When orthorhombic Si3 Y1 (Cmcm) is calculated with r²SCAN, the formation enthalpy is -0.3 eV per atom. When cubic holmium digallide (HoGa2) (Fd-3m) is calculated with PBEsol (remark: doubtful: the cells may be in different spin or electronic states, so their differences needn't come from the stated change), the DOS within ~0.4 eV of EF is 3.345 states/eV per atom and the spin polarization near EF is -85.89 %.